When VZnC [P1] is calculated with DFT-r2SCAN, the ΔHf is -0.30 eV per atom.